First-principles data

formula	symmetry	theory	result
Ca4Cu5O10	Cmme	DFT-r2SCAN	closest Cu–O contact distance 1.82 Å; closest Ca–O contact distance 2.31 Å
C16H26Cl2N2O16	P-1	r2SCAN+rVV10	closest H–O contact distance 0.97 Å; closest H–N contact distance 1.06 Å; closest C–H contact distance 1.08 Å; closest C–O contact distance 1.26 Å; closest O–Cl contact distance 1.44 Å
orthorhombic Pt$_2$CaBa$_2$	Immm, no. 71	DFT-r2SCAN	distance between nearest platinum atoms 2.92 Å; closest Ca–Pt contact distance 2.99 Å; closest Ba–Pt contact distance 3.25 Å
tetragonal MgCaB$_{12}$	P4/mmm, no. 123	DFT-r2SCAN	distance between nearest boron atoms 1.65 Å; closest Mg–B contact distance 3.02 Å; closest Ca–B contact distance 3.03 Å
tetragonal CdAg$_5$Ba	I-4m2, no. 119	DFT-r2SCAN	distance between nearest silver atoms 2.81 Å; closest Ag–Cd contact distance 2.82 Å; closest Ba–Ag contact distance 3.21 Å
tetragonal CoTi$_2$Si$_2$	P4/mbm, no. 127	DFT-r2SCAN	closest Co–Si contact distance 2.27 Å; closest Ti–Si contact distance 2.53 Å
orthorhombic ZnEuCsO$_3$	Cmcm, no. 63	DFT-r2SCAN	closest Zn–O contact distance 1.91 Å; closest Eu–O contact distance 2.33 Å; closest Cs–O contact distance 3.16 Å
Rh3Zn2	P4/mmm	DFT-r2SCAN	closest Rh–Zn contact distance 2.57 Å; distance between nearest rhodium atoms 2.68 Å
BaAgBSe3	C2/m	r2SCAN+rVV10	closest B–Se contact distance 1.94 Å; closest Ag–Se contact distance 2.49 Å; closest Ba–Se contact distance 3.35 Å
SrZn2In3	C2/m	DFT-r2SCAN	distance between nearest zinc atoms 2.43 Å; closest Zn–In contact distance 2.72 Å; closest Sr–Zn contact distance 3.38 Å
monoclinic C$_9$H$_6$BrClO	P2$_1$/c, no. 14	r2SCAN+rVV10	closest C–H contact distance 1.08 Å; closest C–O contact distance 1.21 Å; distance between nearest carbon atoms 1.38 Å; closest C–Cl contact distance 1.78 Å; closest C–Br contact distance 1.97 Å
D019 MoRh3	P63/mmc	DFT-r2SCAN	closest Mo–Rh contact distance 2.68 Å
CeGd2TaO7	Cmcm	r2SCAN+U	closest Ta–O contact distance 1.98 Å; closest Gd–O contact distance 2.22 Å; closest Ce–O contact distance 2.38 Å
CoP4O12	P-1	r2SCAN+U	closest P–O contact distance 1.49 Å; closest Co–O contact distance 1.92 Å
orthorhombic Ni$_6$WNb	Pmm2, no. 25	DFT-r2SCAN	distance between nearest nickel atoms 2.45 Å; closest Nb–Ni contact distance 2.51 Å; closest W–Ni contact distance 2.51 Å
monoclinic SnAuAs$_2$	C2/m, no. 12	DFT-r2SCAN	distance between nearest arsenic atoms 2.47 Å; closest Au–As contact distance 2.55 Å; closest Au–Sn contact distance 2.91 Å
monoclinic InPt$_2$Y	P2$_1$/m, no. 11	DFT-r2SCAN	closest Pt–In contact distance 2.76 Å; closest Y–Pt contact distance 2.97 Å
tetragonal W$_2$BaP$_2$	I4/mmm, no. 139	DFT-r2SCAN	closest W–P contact distance 2.50 Å; closest Ba–P contact distance 3.34 Å
La4FeGa3O12	P-1	r2SCAN+U	closest Ga–O contact distance 1.97 Å; closest Fe–O contact distance 2.00 Å; closest La–O contact distance 2.39 Å
orthorhombic AlCrTa	Imma, no. 74	DFT-r2SCAN	distance between nearest chromium atoms 2.46 Å; closest Cr–Al contact distance 2.52 Å; closest Ta–Al contact distance 2.93 Å
monoclinic Hg$_2$AgNaCl$_6$	C2/c, no. 15	r2SCAN+rVV10	closest Hg–Cl contact distance 2.43 Å; closest Ag–Cl contact distance 2.65 Å; closest Na–Cl contact distance 2.74 Å
rhombohedral MgTe (magnesium telluride)	R-3m, no. 166	r2SCAN+rVV10	closest Mg–Te contact distance 2.78 Å
C9H15NO2	P1	r2SCAN+rVV10	closest H–N contact distance 1.03 Å; closest C–H contact distance 1.09 Å; closest C–O contact distance 1.22 Å
tetragonal AgMg$_4$Ba$_5$	P4/mmm, no. 123	DFT-r2SCAN	closest Ba–Ag contact distance 3.61 Å; closest Ba–Mg contact distance 3.76 Å